crystal	system	method	remark	C_Q (e²qQ/h) of ⁷¹Ga [MHz]
low-density amorphous InGaZnO4 (4.75 g/cm³)	Ga atom (bonded to 5 O at 1.85 to 2.03 Å), defect-free, quenched sample 5	LAK on r2SCAN geometries	such values missed their lab check; a learned potential made the glass	-12.4